Simulation summary

formula & space group & method & remark & result \\
\hline
Ca2Zn17 & R-3m & RPBE & +3.01 eV and +3.24 eV on other faces & RPBE ΔE$_{ads}$(*C) 3.47 eV \\
Zn32Ta15VO72 & P3 & r2SCAN & - & cell volume per atom 11 A^3/atom \\
CaSiP$_{2}$ & P4$_{1}$2$_{1}$2 & r2SCAN & - & cell volume per atom 21 A^3/atom \\
NaNi$_{3}$O$_{5}$ & P2$_{1}$/m & r2SCAN & - & site magnetic moment (max.) 0.84 μ_B; magnetization 0.00 T; E(lowest non-FM order) − E(FM) -19 meV per magnetic atom \\